Simulation summary

We ran DD-PBE0 on HSE06 geometries on the Zn$_{\mathrm{In}}$-H$_{\mathrm{i}}$ complex in bixbyite indium(III) oxide (charge +1, spin 1/2, on the In site with 6 O at a mean 2.19 Å, about C1 symmetry, nucleus: In with 6 O at 2.15 to 2.26 Å, 2.26 Å from the atom with the most spin) (remark: the isotropic part lacks core polarization) and found that its isotropic hyperfine coupling constant a$_{iso}$ for ¹¹⁵In is -57.9 MHz and its axial hyperfine parameter b for indium-115 (with A∥ = a + 2b) is -1.88 MHz.
We ran hybrid DFT (HSE06) on the Li$_{\mathrm{Zn}}$-Si$_{\mathrm{Ga}}$ complex in IGZO (P2/m) (Ga and Zn ordered in rows, charge +1, spin 1/2, about C1 symmetry, nucleus: In with 6 O at 2.15 to 2.25 Å, 3.11 Å from the atom with the most spin) (remark: the isotropic part lacks core polarization) and found that its isotropic hyperfine coupling constant a$_{iso}$ for ¹¹⁵In is -14.8 MHz and its axial hyperfine parameter b for indium-115 (with A∥ = a + 2b) is -0.54 MHz.